DFT (PBEsol) run on C4Ta7Zr in P3m1 finished: volume per atom = 13.9 A^3/atom
SevenNet-l3i5+D3(BJ) (machine-learned potential) run on MgZn5STe5 in Pm finished: volume per atom = 27.4 A^3/atom
rSCAN run on BiGaSbTi3Zr3 in P-6 finished: volume per atom = 20.3 A^3/atom
r2SCAN meta-GGA run on Al8CaCu2Pt2Sr3 in Cm finished: volume per atom = 21.4 A^3/atom
HSE06 hybrid DFT run on B4P3As in P3m1 finished: volume per atom = 12.0 A^3/atom
r2SCAN meta-GGA run on BrIKRb in P4/mmm finished: volume per atom = 43.6 A^3/atom
r2SCAN meta-GGA run on MoSiTi in P-62m finished: volume per atom = 15.0 A^3/atom
PET-OMAD-S (machine-learned potential) run on Sc2Cu3AgAl6 in P-6m2 finished: volume per atom = 16.0 A^3/atom